* Ra2AmTaO6 (R-3): r²SCAN effective density of states for holes at T = 300 K 2.6e+20 per cm³, energy separation to the next valence band of the same spin 0.00 eV, splitting between the highest spin-up and highest spin-down valence states 2.40 eV